Simulation summary

SrS3 in P-421m, (001) surface | DFT (r2SCAN) | γ_surf 0.41 J/m2
rhombohedral Fe4CoAl2 in No. 160 | DFT (r2SCAN) | E_f -0.21 eV atom⁻¹
anti-NiAs-type RhB | DFT (r2SCAN) | density 9.35 g/cm³ | signed distance to the hull of all other phases (positive above) -64 meV per atom | atomization energy per atom 6.25 eV atom⁻¹ | density of states at the Fermi level 0.13 per eV per atom
cubic KBaPrWO6 in No. 216 | DFT (r2SCAN) | E_f -2.89 eV atom⁻¹
orthorhombic Ca2RuO4 in No. 61 | r2SCAN+rVV10 | calculated electronic band gap 0.00 eV
monoclinic Sr2Si3 in No. 11 | DFT (r2SCAN) | volume per atom 25.1 Å3/atom
NiAs-type TiSb(20-23) slab | DFT (PBEsol) | γ_surf 1.23 J/m2
tetragonal Al2GeSe in No. 122 | DFT (r2SCAN) | E_f -0.44 eV atom⁻¹